{"compound": "Cu2MnTe3(021)", "space_group": "Fdd2, #43", "method": "r2SCAN", "surface energy σ [J/m²]": 0.2}
{"compound": "Nd2NiO4(100)", "space_group": "P42/ncm, #138", "method": "r2SCAN", "surface energy σ [J/m²]": 1.2}
{"compound": "Ca3Ga3Al", "space_group": "Imm2", "system": "(001) surface", "method": "r2SCAN", "surface energy σ [J/m²]": 0.5}
{"compound": "ThTc2Al10(021)", "space_group": "Cmcm, #63", "method": "r2SCAN", "surface energy σ [J/m²]": 1.6}
{"compound": "Li2NiMn(PO4)2(101)", "space_group": "P21/m, #11", "method": "r2SCAN+U", "surface energy σ [J/m²]": 0.8}
{"compound": "Ca5Al2Sb6", "space_group": "Pbam", "system": "(041) surface", "method": "r2SCAN+rVV10", "surface energy σ [J/m²]": 0.7}
{"compound": "PbLa2Te4(211)", "space_group": "I-42d, #122", "method": "r2SCAN+rVV10", "surface energy σ [J/m²]": 0.6}
{"compound": "YCrGeO5(111)", "space_group": "Pbam, #55", "method": "r2SCAN+U", "surface energy σ [J/m²]": 1.6}